With r²SCAN, we obtain for TiP-type zirconium monoarsenide in P63/mmc, no. 194 a median phonon energy weighted by contribution to the resistivity at 77 K of 17 meV.
With r²SCAN, we obtain for Sc4GeTe3 in Cmmm, no. 65 a median phonon energy weighted by contribution to the resistivity at 77 K of 14 meV.
Calculations on HfY2N3 in Immm, no. 71 with r²SCAN yield a median phonon energy weighted by contribution to the resistivity at 77 K of 15 meV.
With PBEsol + SOC, we obtain for Ir4Ca3Si4 in I-43m, no. 217 a median phonon energy weighted by contribution to the resistivity at 77 K of 12 meV.
With r²SCAN, we obtain for Sc3AsS2 in Immm, no. 71 a median phonon energy weighted by contribution to the resistivity at 77 K of 19 meV.
With r²SCAN, we obtain for Mg2Y Laves phase a median phonon energy weighted by contribution to the resistivity at 77 K of 11 meV.
Calculations on PdTi2S4 in C2/m with r²SCAN yield a median phonon energy weighted by contribution to the resistivity at 77 K of 8.4 meV.
Calculations on Ga6PdLa in P4/mmm, no. 123 with r²SCAN yield a median phonon energy weighted by contribution to the resistivity at 77 K of 9.7 meV.
Calculations on AgCu7 in Fm-3m, no. 225 with r²SCAN yield a median phonon energy weighted by contribution to the resistivity at 77 K of 15 meV.
With PBEsol + SOC, we obtain for Bi2CuZr6 in P-62m, no. 189 a median phonon energy weighted by contribution to the resistivity at 77 K of 12 meV.
Calculations on antifluorite dirhodium phosphide with r²SCAN yield a median phonon energy weighted by contribution to the resistivity at 77 K of 16 meV.
With r²SCAN, we obtain for CaNiAl9 in P63/mmc a median phonon energy weighted by contribution to the resistivity at 77 K of 11 meV.